DFT results

r²SCAN+D3(BJ) gives Hf4S3Se3Te2 (space group Cm) (remark: doubtful) an electronic density of states near the Fermi level (within about 0.4 eV) of 0.148 states/eV per atom.
PBEsol predicts that Ru6Ge2Si (space group P-62m) has an enthalpy of formation of -0.12 eV atom⁻¹.
r2SCAN gives neutral Vac_Bi in BiMg8 (space group I4/mmm) (72-atom cell) an average outward displacement of the defect's nearest neighbors of -0.075 angstrom and a maximum host-atom displacement of 0.086 angstrom.
r2SCAN gives Cr3Al4 (space group I4/mmm) a lattice parameter a of 2.998 angstrom and a cell length c of 20.80 angstrom.
OFR2 predicts that neutral S_Se (next to 4 Zn) in Zn3Cd2S2Se3 (space group Cm) (30-atom cell, from the pure elements) (remark: doubtful: it includes the strain energy of another functional's geometry) has an E_form of -0.17 eV.
r²SCAN+D3(BJ)-ATM predicts that N_O in Zn2CdMgO4 (space group I-4) (1 in 16) has a net μ_spin per cell of 1 μB and a largest single-site spin moment (m_max) of 0.585 μB.
HSE12 gives the (100) surface of IrCuZnGa (space group I-4m2) (3.8 Å film) (remark: doubtful: it includes the strain energy of another functional's geometry) a γ_surf of 1.30 J m⁻².
LDA predicts that a sheet of GaAlSe3 has a conduction band minimum below the vacuum level of 4.46 eV.
MS-PBEl gives Ru3MnTa2 (space group P4/mmm) an electronic density of states near the Fermi level (within about 0.4 eV) of 0.505 states/eV per atom, a spin polarization near the Fermi level of 10.97 % and a largest single-site spin moment (m_max) of 3.856 μB.
HSE06 gives the (11-20) facet of YbCsS2 (space group R-3m) (5.9 Å film) a mean NN distance of 2.828 angstrom, a z_max − z_min of the slab's atomic positions of 5.129 angstrom and a minimum atomic pair distance r_min of 2.533 angstrom.
HSE06 gives the (010) surface of SbGaS2Te (space group Cc) (13.9 Å film) a computed band gap of 1.64 eV.
PBEsol gives W3PN2 (space group R32) a K0 of 273 GPa.